DFT results

Within r2SCAN linear response, mean field, tetragonal CaCoN [P4_2/mmc, tetragonal] (transition: Néel) is found to have a mean-field T_N from linear-response exchange constants of 1306 K.
Within r2SCAN linear response, monoclinic VO [C2/m, monoclinic] is found to have a mean-field T_N from linear-response exchange constants of 1365 K.
cubic SrReO3 [Pm-3m, cubic] was studied in r2SCAN linear response, mean field, where its mean-field T_N from linear-response exchange constants equals 1511 K.
Within r2SCAN linear response, mean field, orthorhombic TlFeO2 [Ima2, orthorhombic] is found to have a mean-field T_N from linear-response exchange constants of 1475 K.
Within r2SCAN linear response, monoclinic Li6Mn2O5 [C2, monoclinic] (transition: Néel) is found to have a mean-field T_N from linear-response exchange constants of 902 K, a θ_CW (linear response) of -924 K, a width of the magnon spectrum calculated by linear response of 98 meV and a magnon velocity from linear response of 31.5 km/s.
T-La2CuO4 [I4/mmm, tetragonal] was studied in r2SCAN linear response, mean field, where its mean-field T_N from linear-response exchange constants equals 475 K.
Within r2SCAN linear response, mean field, monoclinic CsCoO2 [C2/c, monoclinic] (transition: Néel) is found to have a mean-field T_N from linear-response exchange constants of 813 K.
Within r2SCAN linear response, mean field, orthorhombic Ca3Fe2O5Br2 [Imm2, orthorhombic] is found to have a mean-field T_N from linear-response exchange constants of 1249 K.
Within r2SCAN linear response, mean field, CoO2 [I-42d] is found to have a mean-field T_N from linear-response exchange constants of 2593 K.
Within r2SCAN linear response, mean field, cubic SrCoH3 [Pm-3m, cubic] is found to have a mean-field T_N from linear-response exchange constants of 503 K.
Within r2SCAN linear response, mean field, monoclinic CdFeOCl3 [P2/m, monoclinic] (transition: Néel) is found to have a mean-field T_N from linear-response exchange constants of 1618 K.
ScCoSn [P42/mmc] (transition: Néel) was studied in r2SCAN linear response, mean field, where its mean-field T_N from linear-response exchange constants equals 502 K.
Ruddlesden-Popper K3Co2F7 was studied in r2SCAN linear response, mean field, where its mean-field T_N from linear-response exchange constants equals 235 K.
Within r2SCAN linear response, mean field, orthorhombic CaReO3 [Pnma, orthorhombic] (transition: Néel) is found to have a mean-field T_N from linear-response exchange constants of 1064 K.
Within r2SCAN linear response, mean field, tetragonal KFeO2 [I-42d, tetragonal] is found to have a mean-field T_N from linear-response exchange constants of 1516 K.
Within r2SCAN+U linear response, CrTiSiO5 [C2/c] (transition: Néel) is found to have a mean-field T_N from linear-response exchange constants of 539 K, a θ_CW (linear response) of -158 K and a width of the magnon spectrum calculated by linear response of 383 meV.
monoclinic Fe2OBr4 [C2/m, monoclinic] (transition: Néel) was studied in r2SCAN linear response, mean field, where its mean-field T_N from linear-response exchange constants equals 1122 K.
BaReO3 [Pm-3m] was studied in r2SCAN linear response, mean field, where its mean-field T_N from linear-response exchange constants equals 1459 K.
orthorhombic Tl2MnFe2S5 [Imm2, orthorhombic] was studied in r2SCAN linear response, mean field, where its mean-field T_N from linear-response exchange constants equals 1418 K.
tetragonal RbCuCl2F [I4/mcm, tetragonal] (transition: Néel) was studied in r2SCAN linear response, mean field, where its mean-field T_N from linear-response exchange constants equals 376 K.